Simulation summary

Cs3Sc(BO3)2 (P21) / r2SCAN meta-GGA / formation energy: -2.63 eV per atom
manganese scandium oxide (Mn3ScO6) (P1, No. 1) / r2SCAN meta-GGA / formation energy: -2.46 eV per atom
ScZrS2 (P63/mmc) / GGA-PBEsol / formation energy: -1.78 eV per atom
lanthanum magnesium bismuth oxide (LaMgBiO) (P4/nmm, No. 129) / HSE06 hybrid DFT / formation energy: -1.91 eV per atom
CsAg2TaTe4 (Ama2) / r2SCAN meta-GGA / formation energy: -0.56 eV per atom
BaBiO2I (Pnma, No. 62) / HSE06+D3 / formation energy: -1.95 eV per atom
Be2Ge3O8 (Pmn2_1, No. 31) / r2SCAN meta-GGA / formation energy: -2.15 eV per atom
Ba5Nb4O15 (P-3m1) / HSE06 hybrid DFT / formation energy: -3.02 eV per atom
zirconium niobium vanadium oxide (ZrNb2V2O6) (Cmcm, No. 63) / r2SCAN+U / formation energy: -2.53 eV per atom
rubidium tin telluride (Rb2SnTe4) (C2/m, No. 12) / r2SCAN+rVV10 / formation energy: -0.67 eV per atom
lead hafnium titanium oxide (Pb2HfTiO6) (R3, No. 146) / r2SCAN meta-GGA / formation energy: -2.64 eV per atom
Ba6PtGeBi (P-6, No. 174) / r2SCAN meta-GGA / formation energy: -0.67 eV per atom
Si10C9 (C222, No. 21) / r2SCAN meta-GGA / formation energy: -0.24 eV per atom
intermetallic Zr2Mo (P-3m1, No. 164) / r2SCAN+D4 / formation energy: 0.07 eV per atom
iridium telluride (IrTe3) (P2_1/c, No. 14) / r2SCAN+rVV10 / formation energy: -0.28 eV per atom
2H-LiTaSe2 (P6_3/mmc, No. 194) / HSE06 hybrid DFT / formation energy: -1.12 eV per atom
yttrium scandium nitride (YScN2) (R-3m, No. 166) / r2SCAN meta-GGA / formation energy: -2.01 eV per atom
manganese vanadium fluoride (MnVF4) (P2/m, No. 10) / r2SCAN+U / formation energy: -2.95 eV per atom
uranium tungsten oxide (UWO6) (P-1, No. 2), NM calculation / r2SCAN+U / formation energy: -2.75 eV per atom
Sn2SiS4 (P2_1, No. 4) / r2SCAN+rVV10 / formation energy: -0.61 eV per atom
thallium manganese oxide (TlMnO2) (P-1, No. 2) / r2SCAN+U / formation energy: -1.51 eV per atom
perovskite CdTiO3 (Pnma, No. 62) / HSE06 hybrid DFT / formation energy: -2.35 eV per atom; vs lab value: CdTiO3 (hexagonal, R-3): formation enthalpy -1186.6 kJ/mol (298 K)
magnesium aluminum oxide (Mg5Al6O14) (C2/m, No. 12) / r2SCAN meta-GGA / formation energy: -3.16 eV per atom
ZnScGaS4 (I-4) / r2SCAN meta-GGA / formation energy: -1.22 eV per atom